Calculated properties

* Sc$_{2}$ON in Fd-3m, no. 227: r2SCAN net magnetic moment μ 0.0 μ_B/atom
* SmTaO$_{4}$ in P2$_{1}$/c, no. 14: r2SCAN (remark: 4f moments left out) net magnetic moment μ 0.0 μ_B/atom
* Na2TlTaSe4 in I-42m: r²SCAN+rVV10 net magnetic moment μ 0.0 μ_B/atom
* V-phase Sc$_{2}$AlSi$_{2}$: r²SCAN+rVV10 net magnetic moment μ 0.0 μ_B/atom
* CaRh$_{6}$BeSi$_{3}$ in P-6m2, no. 187: r2SCAN net magnetic moment μ 0.0 μ_B/atom
* In$_{7}$Ta$_{4}$F$_{24}$ in P-1, no. 2: r²SCAN+rVV10 net magnetic moment μ 0.0 μ_B/atom
* ThSi2-type BaGe$_{2}$: r²SCAN+rVV10 net magnetic moment μ 0.0 μ_B/atom
* NaLiSO$_{4}$ in P6$_{3}$, no. 173: r2SCAN net magnetic moment μ 0.0 μ_B/atom
* CsHgScSe$_{3}$ in Pnma, no. 62: r²SCAN+rVV10 net magnetic moment μ 0.0 μ_B/atom
* LiCo$_{2}$AlO$_{4}$ in Pmn2$_{1}$, no. 31: r²SCAN+U net magnetic moment μ 0.0 μ_B/atom
* wolframite-type InTaO$_{4}$: optB86b-vdW net magnetic moment μ 0.0 μ_B/atom
* LiMgPt in F-43m: PBE net magnetic moment μ 0.0 μ_B/atom
* LaCuTeS in P2$_{1}$/c, no. 14: r²SCAN+rVV10 net magnetic moment μ 0.0 μ_B/atom
* PbZn(SCN)4 in C2: r2SCAN net magnetic moment μ 0.0 μ_B/atom
* MgRh$_{6}$P$_{4}$ in P-6m2, no. 187: PBE net magnetic moment μ 0.0 μ_B/atom
* CaTi2N3 in P-3m1: r2SCAN net magnetic moment μ 0.0 μ_B/atom